Simulation summary

CePa4N5 (R-3m) by r2SCAN -> ΔEf -1.78 eV/atom
Fr2LiLuCl6 (Fm-3m) by r2SCAN+rVV10 -> ΔEf -2.49 eV/atom